First-principles data

formula	method	remark	barrier to cross the sheet from its landing position [eV]
single Na adatom on free-standing monolayer h-BN with one B monovacancy under 2% biaxial tensile strain	r2SCAN+rVV10	not checked against measurements; leaving the opening costs more	2.89
one Cs atom on free-standing monolayer h-BN with a four-atom hole (one N and its three neighbours)	HSE06+rVV10 on r2SCAN+rVV10 geometries	not checked against measurements; leaving the opening costs more	1.03